Hg<sub>2</sub>GeO<sub>4</sub> in Fddd, interstitial Hg (Hg<sub>i</sub>), in equilibrium with the phases into which the crystal would decompose; r²SCAN+rVV10 with HSE06 band edges (remark: further charges may be stable); ΔE<sub>f</sub>(q = +2) with the Fermi energy at the VBM: -0.83 eV; ΔE<sub>f</sub>(q = +1) with the Fermi energy at the VBM: 1.11 eV
beta-tantalum oxynitride, interstitial Ta (Ta<sub>i</sub>), in the growth that favours it most; r²SCAN with HSE06 band edges (remark: further charges may be stable); ΔH<sub>f</sub> (E<sub>F</sub> = E<sub>VBM</sub> + E<sub>g</sub>/2): 2.52 eV
CuPtRhS4 in Imma, holes; HSE06 + spin-orbit coupling; peak τ-scaled power factor σS²/τ at room temperature: 33 ×10¹⁰ W/(m K² s); peak τ-scaled power factor σS²/τ at 600 K: 52 ×10¹⁰ W/(m K² s); peak τ-scaled power factor σS²/τ at 900 K: 59 ×10¹⁰ W/(m K² s)
LaFe<sub>4</sub>Zn<sub>8</sub> in I4/mmm; r²SCAN + spin-orbit coupling; local orbital moment on Fe for spin quantisation along the c axis: 0.058 Bohr magnetons; μ<sub>orb</sub> of Fe (spins ∥ b): 0.053 Bohr magnetons
Ba<sub>14</sub>Cu<sub>2</sub>In<sub>4</sub>N<sub>7</sub> in P2/m; r²SCAN+rVV10; mean Bader atomic volume of barium: 31.0 Å³; mean Bader atomic volume of copper: 20.4 Å³; mean Bader atomic volume of indium: 44.4 Å³; mean Bader atomic volume of nitrogen: 18.8 Å³
YBiTe<sub>3</sub> in R3m; r²SCAN+rVV10; single-axis rms displacement u<sub>rms</sub> (Y, 298 K): 0.099 Å; single-axis rms displacement u<sub>rms</sub> (Bi, 298 K): 0.116 Å; single-axis rms displacement u<sub>rms</sub> (Te, 298 K): 0.104 Å
Na<sub>8</sub>BaSr<sub>3</sub> in P3m1; r2SCAN; number of interstitial electrons per formula unit: 0.17
Pd<sub>4</sub>Ag<sub>3</sub>Au<sub>2</sub> in C2/m; r2SCAN; V<sub>zz</sub> at the Au nucleus: -3.46 ×10²¹ V/m²; asymmetry parameter η of the Au EFG tensor: 0.46; Au NQCC (absolute value): 45.8 MHz; highest nuclear quadrupole resonance frequency of gold: 23.7 MHz
AuSe<sub>2</sub>Br in Cm, Au-197 Moessbauer spectrometry; r²SCAN+rVV10; quadrupole splitting ΔE<sub>Q</sub> of Au: 2.05 mm/s; V<sub>zz</sub> at the Au nucleus: 18.8 ×10²¹ V/m²; asymmetry parameter η of the Au EFG tensor: 0.40
VCr<sub>2</sub>Si<sub>6</sub> in C222; r²SCAN + spin-orbit coupling; MAE/V: 0.018 MJ/m³; E<sub>MAE</sub>: 0.0062 meV per magnetic atom
α-gallium fluoride, Mg at the Ga position (Mg<sub>Ga</sub>), in the growth that favours it most; r²SCAN with HSE06 band edges (remark: further charges may be stable); ΔE<sub>f</sub>(q = 0) with the Fermi energy at the VBM: 1.10 eV
double perovskite Ca<sub>2</sub>InSbO<sub>6</sub>, hole transport; HSE06 + spin-orbit coupling (remark: The holes are so heavy that they may hop rather than move in bands, which the calculation assumes); thermopower at 600 K for a doping level of 1e+18 cm⁻³: 834 μV K⁻¹; thermopower at 600 K for a doping level of 1e+19 cm⁻³: 636 μV K⁻¹; thermopower at 600 K for a doping level of 1e+20 cm⁻³: 438 μV K⁻¹; thermopower at 600 K for a doping level of 1e+21 cm⁻³: 243 μV K⁻¹
filled skutterudite CeFe4P12, calculated at 300 K; r2SCAN; median free path of the heat carriers: 45 nm; median group velocity of heat-carrying phonons: 3.6 km s⁻¹; median relaxation time of heat-carrying phonons: 14 ps
Ag2SnTe2Se in Cmc21; GW (G₀W₀@HSE06); calculated bandgap energy: 0.77 eV
Sc<sub>4</sub>FeRh<sub>3</sub> in I4/mmm; r2SCAN; plasma energy: 3.30 eV; v<sub>F</sub>,rms: 4.84 ×10⁵ m/s; ρ·λ: 23.6 ×10⁻¹⁶ Ω m²; smallest principal plasma frequency: 3.21 eV; maximum plasma frequency: 3.47 eV; best-axis ρλ: 22.5 ×10⁻¹⁶ Ω m²
Cr<sub>0.25</sub>W<sub>0.75</sub>Te<sub>2</sub> in P6<sub>3</sub>/mmc, random solid solution; HSE06; calculated bandgap energy: 0.56 eV
Ba<sub>3</sub>AlF<sub>9</sub> in Pnma, Ti at the Al position (Ti<sub>Al</sub>), in the growth that favours it most; r²SCAN with HSE06 band edges; ΔE<sub>f</sub>(q = +1) with the Fermi energy at the VBM: -4.85 eV; ΔE<sub>f</sub>(q = 0) with the Fermi energy at the VBM: 0.09 eV; ΔE<sub>f</sub>(q = -1) with the Fermi energy at the VBM: 7.02 eV; ΔE<sub>f</sub>(q = -2) with the Fermi energy at the VBM: 15.03 eV; ΔE<sub>f</sub>(q = -3) with the Fermi energy at the VBM: 23.52 eV
PdIrSe6 in P-1; r²SCAN+rVV10; V<sub>zz</sub> at the Ir nucleus: 7.68 ×10²¹ V/m²; asymmetry parameter η of the Ir EFG tensor: 0.82; Ir NQCC (absolute value): 152 MHz; highest nuclear quadrupole resonance frequency of iridium: 83.8 MHz
AlGaAs<sub>2</sub> (001) [zincblende (100)]/NdN (100) interface; r²SCAN+rVV10; interfacial work of separation: 1.49 J m⁻²
tetragonal Ba2YCu3O6 in P4/mmm; r2SCAN; lowest magnon velocity: 6.6 km s⁻¹
Sb8Te9 in R-3m, holes; r²SCAN + spin-orbit coupling (remark: The undoped crystal's own electrons and holes change the coefficient by 10 μV/K or more up to 10¹⁹ per cm³ at 300 K, up to 10²⁰ at 600 K and up to 10²⁰ at 900 K, and the second set's often at heavier doping and lower temperature too. Those values, of which some even have their sign reversed, hang on the overlap, and on giving electrons and holes the same relaxation time. r2SCAN can close a real gap. HSE06 gives these bands no gap); thermopower at 900 K for a doping level of 1e+18 cm⁻³: -7 μV K⁻¹; thermopower at 900 K for a doping level of 1e+19 cm⁻³: 1 μV K⁻¹
SrMgSbF in P4/nmm, O at the F position (O<sub>F</sub>), in the growth that favours it most; r²SCAN with HSE06 band edges; ΔH<sub>f</sub> (E<sub>F</sub> = E<sub>VBM</sub> + E<sub>g</sub>/2): 1.26 eV
Sr<sub>8</sub>AgIn<sub>2</sub> in C2/m; r2SCAN; total DOS at the Fermi energy: 0.52 per eV per atom; band value of the electronic specific heat coefficient: 13.4 mJ/(mol K²)
UTaB4 in P6/mmm; r2SCAN; b* (CIELAB color): 1
CaIrZnAl in C2/m; r2SCAN; V<sub>zz</sub> at the Ir nucleus: -4.76 ×10²¹ V/m²; asymmetry parameter η of the Ir EFG tensor: 0.03
Zr<sub>6</sub>IrAu in I4/mmm, Au-197 Moessbauer spectrometry; r2SCAN; quadrupole splitting ΔE<sub>Q</sub> of Au: -2.24 mm/s; V<sub>zz</sub> at the Au nucleus: -21.2 ×10²¹ V/m²; asymmetry parameter η of the Au EFG tensor: 0.00
HgC<sub>12</sub>N<sub>6</sub>H<sub>8</sub>Br<sub>2</sub> in P-1; r²SCAN+rVV10; V<sub>zz</sub> at the Hg nucleus: 39.1 ×10²¹ V/m²; asymmetry parameter η of the Hg EFG tensor: 0.94; Hg NQCC (absolute value): 366 MHz; highest nuclear quadrupole resonance frequency of mercury: 208 MHz
tantala (Ta<sub>2</sub>O<sub>5</sub>) in Cm, Ti at the Ta position (Ti<sub>Ta</sub>), site 2a at 0.48 0 0.45; DD-RSH-CAM; E<sub>CBM</sub> - E(1−/2−): 1.13 eV
CaIrF<sub>6</sub> in C2/m, Ir-193 Moessbauer spectrometry; r2SCAN; quadrupole splitting ΔE<sub>Q</sub> of Ir: -7.18 mm/s; V<sub>zz</sub> at the Ir nucleus: -46.6 ×10²¹ V/m²; asymmetry parameter η of the Ir EFG tensor: 0.01
monolayer h-BN on Ga(010); r²SCAN+rVV10; E<sub>vac</sub>(with sheet) − E<sub>vac</sub>(without sheet): -0.359 eV
InRhO<sub>3</sub> perovskite; GW (G₀W₀@r²SCAN); calculated bandgap energy: 1.69 eV
CaHgBr2 in R-3m; r²SCAN+rVV10; V<sub>zz</sub> at the Hg nucleus: 0.40 ×10²¹ V/m²; asymmetry parameter η of the Hg EFG tensor: 0.00